Simulation summary

| Compound | Case | Method | Remark | Electron affinity [eV] |
|---|---|---|---|---|
| ordered In0.75Ga0.25Te | isolated sheet | DFT-PBE | - | 4.13 |
| ZrS2 | sheet, on the lattice of PtS2 | HSEsol | - | 5.26 |
| ordered GeS1.25Se0.75 | isolated sheet | MS2 | doubtful | 5.56 |
| AlGaSe2Te2Tl2 | isolated sheet | PBE+D3(BJ) | doubtful | 4.65 |
| Pb2S4Se3Si2Te | isolated sheet | DFT-PBEsol | doubtful | 4.42 |
| Bi2InSbS6 | sheet | DFT-PBEsol | doubtful | 4.87 |
| ZrNCl | sheet, +1.5% uniaxial strain in its plane, at right angles to a shortest lattice vector | DFT (LDA) | - | 5.07 |
| chromium disulfide (CrS2) | isolated sheet | DFT-PBE | - | 4.93 |
| NbSeI2 | sheet | DFT-PBEsol | - | 4.59 |
| PtSSe | isolated sheet | DFT-r2SCAN | doubtful | 4.87 |
| I4NbS2Se2Ta | isolated sheet, +0.75% in-plane uniaxial strain perpendicular to the shortest lattice vector | DFT-PBEsol | - | 3.73 |
| Bi2S3 | sheet, +3.6% biaxial strain in its plane | rSCAN | - | 5.76 |
| SeTeW | isolated sheet | HSE06@PBE | - | 3.23 |
| InBiSTe2 | sheet | rSCAN | doubtful | 4.99 |
| InNb2S4ScSe4 | isolated sheet, biaxial in-plane strain ε = +2% | rVV10 | doubtful | 5.61 |
| Bi5SbSeTe8 | isolated sheet, biaxial in-plane strain ε = +2% | HSE06@PBE | - | 4.66 |
| ordered ZrS1.5Se0.5 | isolated sheet, biaxial in-plane strain ε = +1.6% | DFT-r2SCAN | - | 5.74 |
| Bi5S9Sb | isolated sheet | DFT-PBE | - | 5.28 |
| CdMoO6Te | isolated sheet | DFT (LDA) | - | 4.94 |
| GaInSSe | isolated sheet | DFT (LDA) | - | 4.58 |
| InSSbTe2 | isolated sheet | DFT (LDA) | doubtful | 5.45 |
| tungsten(IV) sulfide (WS2) | isolated sheet, biaxial in-plane strain ε = -1.5% | DFT (LDA) | - | 3.95 |
| GeBi2Te4 | sheet, +1% uniaxial strain in its plane, at right angles to a shortest lattice vector, other dimensions held | HSE06@PBE | doubtful | 4.21 |
| MoSTe | isolated sheet, biaxial in-plane strain ε = +2% | AM05 | doubtful | 3.58 |